| compound | symmetry | method | E_f [eV per atom] |
|---|---|---|---|
| AgInS2 | P-4m2 | DFT (PBEsol) | -0.43 |
| tetragonal PtRh2Ru | I-4m2, no. 119 | MS0 | -0.02 |
| monoclinic BiCd3I3 | Pm, no. 6 | PET-OMat-S (machine-learned potential) | -0.46 |
| Zn5S4Se | R3m | SevenNet-l3i5 (machine-learned potential) | -0.79 |
| rhombohedral MgAg5 | R32, no. 155 | DFT (PBEsol) | -0.11 |
| Rb2CdCl4 | I4/mmm | r2SCAN meta-GGA | -1.90 |
| tetragonal ZnLiKTe2 | I-4m2, no. 119 | DFT (PBEsol) | -0.82 |
| rhombohedral Bi2Sb2S3Te3 | R-3m, no. 166 | HSE06+D3(BJ) | -0.29 |